DFT results

When the gas-phase reaction Ru(CH2CHCH2)2(cod) → RuH(CH2CHCH2)(cod) + CH2CCH2 (cod: 1,5-cyclooctadiene) is calculated with CCSD(T)//PBE0-D3(BJ) (remark: not checked against measurements), the ΔH_298K of reaction is 243.8 kJ/mol.